DFT results

crystal; symmetry; method; magnetization M [Bohr magnetons per atom]
CsAg2InS3; P21/c; r²SCAN+rVV10; 0.00
LiCu7Ga8O16; C2/m; r²SCANh; 0.00
Sc4TcGa; P2_1/m; r2SCAN; 0.00
Na3Sr3GaAs4; P6_3mc; r2SCAN; 0.00